BaTaSe3 (P6_3/mmc, no. 194) by r2SCAN meta-GGA -> density 6.91 g/cc, decomposition energy ΔE_d (compound minus competing phases) 4 meV/atom, E_coh 5.04 eV/atom, density of states at the Fermi level 0.26 per eV per atom
Cs2SrP2O7 (C2/c) by r2SCAN+rVV10 -> magnetic moment 0.00 μ_B/atom
Li2SiS3 (Cmc2_1, no. 36) by r2SCAN+rVV10 -> modulus of elasticity in shear 19 GPa, Young's modulus of elasticity 49 GPa
AgCu2AsTe4 (I-42m, no. 121) by r2SCAN meta-GGA -> volume per atom 28.0 Å³ per atom
Ca3(BO3)P (P6_3/mmc, no. 194), temperature: 300 by HSE06 hybrid DFT -> lattice thermal conductivity along the most conductive direction at 300 K from the Boltzmann transport equation with HSE06 3.39 W/m-K, orientation-averaged phonon thermal conductivity at 300 K excluding phonon-isotope scattering (BTE with the HSE06 hybrid functional) 3.09 W/m-K, relative contribution of four-phonon processes to the scattering of heat-carrying modes at 300 K, from the Boltzmann transport equation with HSE06 11.8 %, Λ_50 at 300 K (phonon BTE, HSE06) 14.1 nm, a-axis lattice thermal conductivity at 300 K (BTE, HSE06) 2.87 W/m-K, BTE-calculated LTC along the b axis at 300 K using HSE06 2.87 W/m-K
sulvanite-type Cu3VTe4 (P-43m, no. 215) by AMSET without the carriers' screening of phonons (r2SCAN's bands fitted to HSE06's, with spin-orbit coupling) -> electron mobility at 900 K (AMSET) 16 cm² V⁻¹ s⁻¹, S (AMSET, n_e = 10¹⁹ cm⁻³, T = 900 K) -572 μV/K, AMSET electron mobility along the second-best axis at 900 K 16 cm² V⁻¹ s⁻¹, inverse electron lifetime due to polar phonons in the impurity-free crystal at 900 K 54.7 per ps, POP share of the total electron scattering rate at 900 K (pure crystal) 89 %, electrical conductivity at an electron concentration of 10¹⁹ cm⁻³ and 900 K (AMSET) 19 S/cm
LaPrS3 (Pnma, no. 62) by HSE06 hybrid DFT (remark: 4f levels left out) -> theoretical bandgap energy 1.63 eV
CdSbP (P3m1, no. 156) by r2SCAN meta-GGA -> ratio of the two largest principal plasma energies (smaller/larger) 1, solar absorption efficiency of a flat surface 28 %, visible light transmission (VLT) at 10 nm film thickness 19 %, plasmonic quality factor −ε_1/ε_2 at 633 nm 0.81, reflectivity at 633 nm 74 %, reflectance contrast between polarisations at 633 nm 5 points